First-principles data

crystal  symmetry  system  theory  remark  result
Ti2ZrMoS8  P2/m, monoclinic  -  SevenNet-l3i5 (machine-learned potential)  doubtful: it includes the strain energy of another functional's geometry  formation energy per atom -1.13 eV/atom
Sc3Au2Ga  P4/mmm, tetragonal  -  DFT-PBEsol  -  density 8.860 g/cm³; average distance from each atom to its closest neighbor 2.881 Å; lattice parameter a 3.338 Å; unit-cell edge length c 10.07 Å; ⟨d⟩ from the Ga site to its 14 NNs 3.070 Å
Sc2Se2Te  Immm, orthorhombic  -1% biaxial strain in the (001) plane  mBJ  -  calculated band gap Eg 1.12 eV
Mn6NiBi2  P-62m, hexagonal  -  DFT (LDA)  doubtful: it relaxed to a cell whose proportions differ from the given one's by over 8%  net magnetization 0.16 Bohr magnetons per atom